DFT results

r2SCAN with independent particles and HSE06's gap, at long wavelengths run on koechlinite (MoBi₂O₆), gap: HSE06, wavelength: 589, thickness: 500 finished: n(0) (IPA) = 2.374, long-wavelength birefringence in the independent-particle approximation = 0.088
r2SCAN run on La₃Te [Pnma, no. 62] finished: B0 = 38 GPa
derived from displacements and Berry phases for the dielectric response (r2SCAN+U) run on pyroxene MnCaGe₂O₆ finished: mean polar phonon frequency = 235 cm^-1
Ziman's formula (on r2SCAN's electron-phonon coupling, with PBEsol's spin-orbit correction) run on Sc2HfSe4 [Cmmm] finished: phonon-limited TCR at 300 K (r2SCAN, including any SOC correction) = 0.349 % per K
r2SCAN run on potassium ozonide [I4/mcm, no. 140] (remark: without LO-TO splitting) finished: top zone-centre optical mode = 1084 cm^-1
r2SCAN run on CoTi2S4 [C2/m] finished: magnetization M = 0.00 μB/atom
r2SCAN run on MgCu₂GeTe₄ [I-4, no. 82] finished: E_f = -0.33 eV/atom
r2SCAN+DMFT at 600 K with J = 1.2 eV and a fixed double counting run on TiMn [Pm-3m], j: 1.2, double counting: fixed, bands: r2scan, kelvin: 600 (remark: with mostly assumed scattering) finished: paramagnetic DMFT electronic thermal conductivity at 600 K = 30.2 W/m·K
HSE06 run on cadmium(II) sulfate [Cmcm, no. 63] finished: calculated min. direct gap = 5.33 eV, mass per unit volume = 4.29 g/cm3, energy relative to the most stable decomposition products = -79 meV per atom [expt.: CdSO4 (Pmn21): density = 4.691 g/cm³ (given as specific gravity)]
r2SCAN run on Al₄SiO₈ [C2/m, no. 12] finished: mass of H₂O taken up from ice in the first step relative to the material's initial mass = 6.8 %
HSE06 run on In₃CuP₂S₂ [P-4m2, no. 115] finished: calculated min. direct gap = 1.06 eV, calculated fundamental gap including spin–orbit effects = 1.06 eV
perturbation theory (r2SCAN) run on orthorhombic barium digermanide finished: ε∞ used in AMSET = 12.0
TASK run on HfSr₂O₄ [P4₂/ncm, no. 138] finished: calculated Eg^dir − Eg (TASK) = 0.09 eV
strained cells' levels (r2SCAN, without spin-orbit coupling) run on Sr3(BO3)As [P63/mmc], temperature: 900, bands: hse06, carriers: holes, doping: 19 finished: DP constant for holes = 2.6 eV
r2SCAN+rVV10 run on Pt₂DySi₂ [I4/mmm, no. 139] finished: net transport spin polarization along the majority-spin direction = 0.00 %, rms Fermi velocity = 5.88 10⁵ m/s, minimum directional plasma frequency = 4.81 eV, resistivity–mean free path product = 11.1 10⁻¹⁶ Ω m², best-axis resistivity scaling figure of merit ρ0 × λ = 9.0 10⁻¹⁶ Ω m², worst-axis ρλ product = 12.5 10⁻¹⁶ Ω m²
HSE06 run on CoP2O6 [C2/c] finished: calculated VBM–CBM gap = 4.91 eV
Meep, on r2SCAN+U with the gap of HSE06 run on V₃NaO₇ [Pmn2₁, no. 31] finished: wire-grid polarisation extinction ratio for 193 nm light = 22.7 dB, wire-grid polarizer transmittance at 193 nm = 27 %
G0W0@r2SCAN (with r2SCAN's spin-orbit coupling added) run on Bi₂CaSe₄ [R-3m, no. 166] finished: calculated spin-orbit-corrected G0W0 minimum direct gap = 1.00 eV, calculated G₀W₀+SOC gap difference Eg(direct) − Eg(fundamental) = 0.00 eV
phonons alone in r2SCAN, at 300 K run on In₃La [Pm-3m, no. 221], spin-orbit: if heavy finished: r2SCAN electron-phonon resistivity at 300 K, SOC-corrected where applicable = 18.19 μΩ cm, electron λ_mfp (300 K, r2SCAN, any SOC correction applied) = 7.4 nm
the bands' velocities (r2SCAN, with PBEsol's spin-orbit correction) run on Y₃P₂Te [P-3m1, no. 164] finished: ħω_p (r2SCAN, incl. any SOC correction) = 3.38 eV
r2SCAN+rVV10 run on cadmium diphosphide [Pna2₁, no. 33] finished: E_f = -0.18 eV/atom
r2SCAN+rVV10 run on As₃Se₂ (01-12) [R-3m, no. 166] (remark: perhaps lowered by a distortion) finished: γ_surf = 0.27 J/m2
r2SCAN run on ordered Zr₀.₅Ti₀.₅Zn [P4/mmm, no. 123] finished: ratio of the second-largest to the largest principal plasma energy = 1, flat-surface absorptance averaged over the solar spectrum = 44 %, visible light transmittance of a film 10 nm thick = 23 %, Q_LSP (−ε′/ε″) at 300 nm = 0.066, power reflection coefficient at 300 nm = 42 %, difference in reflectivity between polarization directions at a wavelength of 300 nm = 3 points
r2SCAN run on Cu₄Ca₃Si₄ (0 1 5) [Immm, no. 71] finished: work function = 3.26 eV
r2SCAN run on MnAg₂SiSe₄ (0 1 0) [Pmn2₁, no. 31] finished: E_vac − E_VBM = 5.46 eV
r2SCAN+DMFT at 600 K with a fixed double counting run on Fe2B7 [Pbam] (remark: with mostly assumed scattering) finished: DMFT-calculated S²/ρ in the PM phase at 600 K = 0.0 μW/(cm K²), paramagnetic DMFT electronic thermal conductivity at 600 K = 7.6 W/m·K
r2SCAN run on dimagnesium tricarbide [Pnnm, no. 58] finished: magnetization M = 0.00 μB/atom
r2SCAN with independent particles and G0W0's gap, at long wavelengths run on AgSbSiO₅ [Pnna, no. 52], gap: G0W0, wavelength: 589, thickness: 500 finished: n(0) (IPA) = 1.708, long-wavelength birefringence in the independent-particle approximation = 0.024
HSE06 run on Cu2Al2TeSe3 [C2] finished: calculated VBM–CBM gap = 2.09 eV
MPB, on r2SCAN with the gap of HSE06 run on Ti3Sn2O10 [Cmm2] finished: shortest wavelength with anomalous dispersion in a waveguide = 640 nm
r2SCAN+rVV10 run on chalcopyrite copper indium selenide (1 0 2) finished: γ_surf = 0.59 J/m2
G0W0@r2SCAN run on VMg₂N₃ [Cmc2₁, no. 36] finished: G₀W₀ onset energy for fast impact ionization by hot electrons = 6.56 eV, calculated Eg (G0W0, as used in the ionization rates) = 3.48 eV, fast impact ionisation onset E_onset for holes (G₀W₀) = 12.8 eV, G0W0 electron lifetime at 15 eV above the CBM = 0.75 fs